First-principles data

compound  symmetry  method  bulk modulus [GPa]
HfSiSe (hafnium silicon selenide)  P4/nmm, no. 129  r2SCAN  51
Y3ZnN  Pm-3m  r2SCAN  87
Mg2Te3O8  C2/c  r2SCAN  50
Rh<sub>3</sub>TlPbS<sub>2</sub>  R-3m, no. 166  r²SCAN+rVV10  106
Y<sub>3</sub>Ag<sub>4</sub>Al<sub>4</sub>  Immm, no. 71  r2SCAN  82
Zn<sub>2</sub>Ge<sub>3</sub>O<sub>8</sub>  P4<sub>3</sub>32, no. 212  r2SCAN  163
Hf<sub>2</sub>NiAl<sub>8</sub>  P4/mmm, no. 123  r2SCAN  117
Ag2GaAlTe4  I-4  r2SCAN  47
BaZnGe  P63/mmc  r²SCAN+rVV10  48
Nb<sub>3</sub>SiTe<sub>6</sub>  Pnma, no. 62  r²SCAN+rVV10  40
InAl<sub>4</sub>Sb<sub>5</sub>  Imm2, no. 44  r²SCAN+rVV10  55
Sc<sub>4</sub>HfN<sub>5</sub>  Immm, no. 71  LDA  243